First-principles data

The band of the Si-O stretch of OH bonded to Si (mixed with the motion of the slab's own bonds; one mode per cell) at the reacting site before the step La-O-H* + Hf(NMe2)4 → La-O-Hf(NMe2)3* + HNMe2 (earlier: LaCp3 binds at O-H and loses Cp as CpH, then H2O replaces the grafted group's Cp with OH, releasing CpH (twice)) on alpha-cristobalite SiO2 (101) surface carrying 4.9 × 10¹⁴ single silanols/cm² (1.6 nm² supercell) was studied in rev-vdW-DF2 (remark: other bonds also changed, which the equation doesn't show), where its mean length of the stretching bonds equals 1.630 Å.